DFT results

Formula  Space group  System  Theory  Remark  Result
Sn$_3$Si  P-4m2, #115  -0.8% uniaxial strain along [110]  DFT-r2SCAN  -  energy relative to the unstrained cell 0.307 meV/atom; uniaxial stress, positive in tension -0.418 GPa
WMoN$_2$  Pnnm, #58  -0.8% biaxial strain in the (001) plane  DFT-PBE  doubtful  energy relative to the unstrained cell 2.995 meV/atom
CdZnS2  P3m1  -3% biaxial strain in the (11-20) plane, other dimensions held  PET-OMAD-S (machine-learned potential)  -  energy relative to the unstrained cell 20.18 meV/atom; mean in-plane stress, positive in tension -5.199 GPa
Ge$_2$Si$_3$  R3m, #160  -1.2% biaxial strain in the (0001) plane  MACE-MPA-0 (machine-learned potential)  -  energy relative to the unstrained cell 3.597 meV/atom; mean in-plane stress, positive in tension -2.279 GPa
Ti$_4$CN$_3$  Cmmm, #65  -1% biaxial strain in the (001) plane  CHGNet 0.3.0 (machine-learned potential)  -  energy relative to the unstrained cell 2.012 meV/atom; mean in-plane stress, positive in tension -3.301 GPa
Sr$_3$ZrTi$_2$O$_9$  P-3m1, #164  +0.75% biaxial strain in the (11-20) plane  PET-OMAD-S (machine-learned potential)  -  energy relative to the unstrained cell 1.383 meV/atom; mean in-plane stress, positive in tension 2.334 GPa
BaSrTi2O6  Amm2  -3% biaxial strain in the (001) plane  rigid-ion Morse (force field)  doubtful: it relaxed to a cell whose proportions differ from the given one's by over 8%  energy relative to the unstrained cell 17.45 meV/atom; mean in-plane stress, positive in tension -7.850 GPa
WMoS$_2$Se$_2$  -  2D form, +0.8% uniaxial strain along a shortest lattice vector  GFN1-xTB (tight binding)  -  energy relative to the unstrained cell 0.563 meV/atom; uniaxial stress, positive in tension 0.716 N/m
chalcopyrite CuTlSe$_2$  -  +1.5% biaxial strain in the (001) plane, other dimensions held  PBE+U  -  energy relative to the unstrained cell 3.464 meV/atom; mean in-plane stress, positive in tension 1.377 GPa
WMo$_3$S$_5$Se$_3$  Pm, #6  +3% uniaxial strain along [010], other dimensions held  PET-OMat-S+D3(BJ) (machine-learned potential)  -  energy relative to the unstrained cell 9.640 meV/atom; uniaxial stress, positive in tension 5.384 GPa
gallium dichloride  Pnna, #52  +3% biaxial strain in the (001) plane  PET-OMat-S (machine-learned potential)  -  energy relative to the unstrained cell 1.073 meV/atom; mean in-plane stress, positive in tension 0.146 GPa
Ga$_3$AlP$_4$  Cm, #8  -2% biaxial strain in the (010) plane  SevenNet-0 (machine-learned potential)  -  energy relative to the unstrained cell 6.349 meV/atom; mean in-plane stress, positive in tension -2.503 GPa
SnGeSeTe  Pmc2$_1$, #26  +1% biaxial strain in the (100) plane  DFT (LDA)  -  energy relative to the unstrained cell 0.905 meV/atom; mean in-plane stress, positive in tension 0.540 GPa
Cd3SSeTe  P3m1  under biaxial strain of -3% in the (11-20) plane  PET-OMAD-S (machine-learned potential)  -  energy relative to the unstrained cell 12.06 meV/atom; mean in-plane stress, positive in tension -2.222 GPa
copper diselenite  C2/c, #15  +1.5% biaxial strain in the (010) plane  SevenNet-0+D3(BJ) (machine-learned potential)  not the ground state  energy relative to the unstrained cell 0.588 meV/atom; mean in-plane stress, positive in tension 0.437 GPa
GeSi$_5$N$_8$  I-4, #82  -1% biaxial strain in the (110) plane  DFT-r2SCAN  -  energy relative to the unstrained cell 3.811 meV/atom; mean in-plane stress, positive in tension -5.899 GPa
SiGe  R-3m, #166  -0.75% biaxial strain in the (0001) plane  GFN1-xTB (tight binding)  -  energy relative to the unstrained cell 1.381 meV/atom; mean in-plane stress, positive in tension -1.289 GPa
LiNb$_2$AgO$_6$  R32, #155  +1% uniaxial strain along [0001]  DFT-PBE  -  energy relative to the unstrained cell 0.634 meV/atom; uniaxial stress, positive in tension 1.715 GPa
GeSi4  R3m  +1.5% uniaxial strain along [11-20]  DFT-PBEsol  -  energy relative to the unstrained cell 2.169 meV/atom; uniaxial stress, positive in tension 2.236 GPa
Bi$_5$SbTe$_6$  P3m1, #156  -1.5% biaxial strain in the (0001) plane  PBE+D3(BJ)  -  energy relative to the unstrained cell 3.248 meV/atom; mean in-plane stress, positive in tension -1.037 GPa
tantalum dioxyfluoride  P4$_2$/mmc, #131  -2.4% biaxial strain in the (100) plane  DFT (LDA)  -  energy relative to the unstrained cell 35.92 meV/atom; mean in-plane stress, positive in tension -17.63 GPa
β-BiI  C2/m  +4.5% biaxial strain in the (001) plane, other dimensions held  PBE+D3(BJ)  -  energy relative to the unstrained cell 20.23 meV/atom; mean in-plane stress, positive in tension 1.605 GPa
Janus SnSSe  -  +2.4% uniaxial strain along [11-20]  PBEsol+D3  -  energy relative to the unstrained cell 4.013 meV/atom; uniaxial stress, positive in tension 2.241 GPa
La$_3$FeAl$_2$O$_9$  P4/mmm, #123  +3% uniaxial strain along [001], other dimensions held  CHGNet 0.3.0 (machine-learned potential)  -  energy relative to the unstrained cell 8.130 meV/atom; uniaxial stress, positive in tension 7.316 GPa
HfCoGa  P-62m, #189  -1.5% biaxial strain in the (10-10) plane  SevenNet-l3i5 (machine-learned potential)  -  energy relative to the unstrained cell 2.396 meV/atom; mean in-plane stress, positive in tension -1.742 GPa
α-quartz silica  P3$_2$21, #154  +2% biaxial strain in the (0001) plane  DFT-PBE  -  energy relative to the unstrained cell 2.008 meV/atom; mean in-plane stress, positive in tension 1.527 GPa
In$_3$GaP$_4$  P-43m, #215  -2.4% uniaxial strain along [110]  PET-OMat-S (machine-learned potential)  -  energy relative to the unstrained cell 4.259 meV/atom; uniaxial stress, positive in tension -2.292 GPa
Sr$_6$GaN$_5$  P6$_3$/mcm, #193  +3% biaxial strain in the (0001) plane  SevenNet-l3i5+D3(BJ) (machine-learned potential)  -  energy relative to the unstrained cell 15.62 meV/atom; mean in-plane stress, positive in tension 3.900 GPa
In2AlN3  P3m1  -1% biaxial strain in the (10-10) plane  DFT-PBEsol  -  energy relative to the unstrained cell 2.386 meV/atom; mean in-plane stress, positive in tension -2.672 GPa
B1 lanthanum arsenide  -  -1% biaxial strain in the (001) plane  DFT-PBEsol  -  energy relative to the unstrained cell 3.611 meV/atom; mean in-plane stress, positive in tension -1.972 GPa
YScInN$_3$  Imm2, #44  +1.8% shear strain between [001] and [100]  PET-OMat-S (machine-learned potential)  -  energy relative to the unstrained cell 0.818 meV/atom; shear stress 1.075 GPa
In$_4$AlPAs$_4$  Cm, #8  -3% biaxial strain in the (010) plane  PET-OMAD-S (machine-learned potential)  -  energy relative to the unstrained cell 16.58 meV/atom; mean in-plane stress, positive in tension -3.341 GPa